First-principles data

Formula; Symmetry; Theory; Result
Ag2Zn5Ga5; C2/m, #12; DFT (r2SCAN); "interband ε_2 at 3 eV 9.3; interband ε_2 at 5 eV 2.1"
Zr2Zn15Al2; R-3m, #166; DFT (r2SCAN); "interband ε_2 at 3 eV 33; interband ε_2 at 5 eV 6.4"
Nb4InC2P; P-6m2; DFT (r2SCAN); "interband ε_2 at 0.5 eV 45; interband ε_2 at 0.75 eV 25; interband ε_2 at 1 eV 32; interband ε_2 at 1.25 eV 19; interband ε_2 at 1.5 eV 20; interband ε_2 at 2 eV 19"
L21 Co2MnSb; -; DFT (r2SCAN); "interband ε_2 at 0.5 eV 7.1; interband ε_2 at 0.75 eV 1.8; interband ε_2 at 1 eV 0.67; interband ε_2 at 1.25 eV 0.65; interband ε_2 at 1.5 eV 1.7; interband ε_2 at 2 eV 7.0"
V6RuRh; Cmmm, #65; DFT (r2SCAN); "interband ε_2 at 3 eV 29; interband ε_2 at 5 eV 10"
LaPt2Ge3; I4/mmm, #139; DFT (r2SCAN); "interband ε_2 at 3 eV 12; interband ε_2 at 5 eV 9.0"
HfPdPt2; P4/mmm, #123; DFT (r2SCAN); "interband ε_2 at 3 eV 30; interband ε_2 at 5 eV 9.8"
Ca2SnGe2; P4/mbm, #127; DFT (r2SCAN); "interband ε_2 at 0.5 eV 55; interband ε_2 at 0.75 eV 33; interband ε_2 at 1 eV 17; interband ε_2 at 1.25 eV 17; interband ε_2 at 1.5 eV 24; interband ε_2 at 2 eV 25"
La4Pt3Sn; Pmm2, #25; DFT (r2SCAN); "interband ε_2 at 3 eV 12; interband ε_2 at 5 eV 8.5"
LaAu2In; P63/mmc, #194; DFT (r2SCAN); "interband ε_2 at 0.5 eV 78; interband ε_2 at 0.75 eV 51; interband ε_2 at 1 eV 27; interband ε_2 at 1.25 eV 15; interband ε_2 at 1.5 eV 12; interband ε_2 at 2 eV 12"
Hf4AgAu; P4/mmm, #123; DFT (r2SCAN); "interband ε_2 at 3 eV 20; interband ε_2 at 5 eV 6.7"
Ti5Rh4Cu; P4/mmm, #123; DFT (r2SCAN); "interband ε_2 at 3 eV 17; interband ε_2 at 5 eV 12"
MoRhIr2; Ama2, #40; DFT (r2SCAN); "interband ε_2 at 0.5 eV 72; interband ε_2 at 0.75 eV 65; interband ε_2 at 1 eV 47; interband ε_2 at 1.25 eV 42; interband ε_2 at 1.5 eV 40; interband ε_2 at 2 eV 47"
ZrTaNb; Imma, #74; DFT (r2SCAN); "interband ε_2 at 3 eV 20; interband ε_2 at 5 eV 11"
Mg8Ir2Ag; C2/m, #12; DFT (r2SCAN); "interband ε_2 at 0.5 eV 59; interband ε_2 at 0.75 eV 50; interband ε_2 at 1 eV 36; interband ε_2 at 1.25 eV 30; interband ε_2 at 1.5 eV 22; interband ε_2 at 2 eV 20"
Y4InGa12; Im-3m, #229; DFT (r2SCAN); "interband ε_2 at 0.5 eV 124; interband ε_2 at 0.75 eV 63; interband ε_2 at 1 eV 50; interband ε_2 at 1.25 eV 49; interband ε_2 at 1.5 eV 42; interband ε_2 at 2 eV 35"
terbium diantimonide; Cmce, #64; r2SCAN+rVV10; "interband ε_2 at 0.5 eV 47; interband ε_2 at 0.75 eV 27; interband ε_2 at 1 eV 24; interband ε_2 at 1.25 eV 20; interband ε_2 at 1.5 eV 15; interband ε_2 at 2 eV 13"
Sc2InGe; P21/m, #11; DFT (r2SCAN); "interband ε_2 at 0.5 eV 35; interband ε_2 at 0.75 eV 30; interband ε_2 at 1 eV 19; interband ε_2 at 1.25 eV 15; interband ε_2 at 1.5 eV 13; interband ε_2 at 2 eV 16"
Ag6InGa; P4/mmm, #123; DFT (r2SCAN); "interband ε_2 at 3 eV 5.4; interband ε_2 at 5 eV 3.8"
PdCuAu2; P4/mmm, #123; DFT (r2SCAN); "interband ε_2 at 3 eV 9.3; interband ε_2 at 5 eV 5.0"
BaSr2Ag2; P4/mbm, #127; DFT (r2SCAN); "interband ε_2 at 0.5 eV 70; interband ε_2 at 0.75 eV 37; interband ε_2 at 1 eV 30; interband ε_2 at 1.25 eV 23; interband ε_2 at 1.5 eV 15; interband ε_2 at 2 eV 12"
AuSb2Se; C2/m, #12; DFT (r2SCAN); "interband ε_2 at 3 eV 7.1; interband ε_2 at 5 eV 3.2"
Ca2Au3In4; Pnma, #62; DFT (r2SCAN); "interband ε_2 at 3 eV 11; interband ε_2 at 5 eV 4.5"
HfZrGa2; I41md, #109; DFT (r2SCAN); "interband ε_2 at 3 eV 12; interband ε_2 at 5 eV 10"